DFT results

1. multilayer WS2 (layers: 5, stacking: AbA BcB AbA BaB AbA), sites lettered from the bottom, anions in capitals: LDA (remark: not checked against measurements) vdW gap d_vdW between layers 1 and 2 from the bottom (atomic plane to atomic plane) 2.936 Å, vdW gap d_vdW between layers 2 and 3 from the bottom (atomic plane to atomic plane) 2.941 Å, vdW gap d_vdW between layers 3 and 4 from the bottom (atomic plane to atomic plane) 2.953 Å, vdW gap d_vdW between layers 4 and 5 from the bottom (atomic plane to atomic plane) 2.949 Å